Simulation summary

[GGA-PBEsol] rhombohedral ordered Sc0.5Al0.5N (R-3m): lowest ω_opt(Γ) (< 0 if imaginary) = 220.2 1/cm
[SevenNet-0 (machine-learned potential)] rhombohedral Na2TaNbO6 (R-3): lowest ω_opt(Γ) (< 0 if imaginary) = -122.6 1/cm
[PET-MAD-S 1.6 (machine-learned potential)] hexagonal ordered Hf0.5Zr0.5N (P-6m2), [0001] axis strained uniaxially by +1.2%: lowest ω_opt(Γ) (< 0 if imaginary) = 149.8 1/cm
[LDA] YAlN2 (P4/mmm): lowest ω_opt(Γ) (< 0 if imaginary) = -309.4 1/cm